## CuIrMg₃(100) slab [No. 63], 8.9 Å film
DFT-PBEsol results
remark: doubtful
density of electronic states g(E) within roughly 0.2 eV on either side of the Fermi level: 0.466 states/eV per atom